Computed values

PET-OMAD-S (machine-learned potential) run on Pd₄AgSn [C2/m, no. 12] finished: G_Hill = 45.90 GPa, E_VRH = 125.8 GPa, ν_VRH = 0.370, vL (polycrystal) = 4.388 km/s, isotropic aggregate VS = 1.993 km/s, θD^el = 267.6 K